Simulation summary

Ba3ZnTiWO9 (11-20) surface (P3m1, #156), against: InP by band alignment (HSE06, as a correction to r2SCAN) (remark: about 1.4 eV less on a face of like energy) → Ev(InP) − Ev at the HSE06 level 1.44 eV, HSE06 barrier min(Φe, Φh) for injection from InP at the most stable surface 1.44 eV
La8GaAl7O24 (lanthanum gallium aluminum oxide) (R-3, #148), (11-20) surface plane, against: InP by band alignment (HSE06, as a correction to r2SCAN) (remark: about 1.0 eV less on a face of like energy) → Ev(InP) − Ev at the HSE06 level 1.92 eV, HSE06 barrier min(Φe, Φh) for injection from InP at the most stable surface 1.92 eV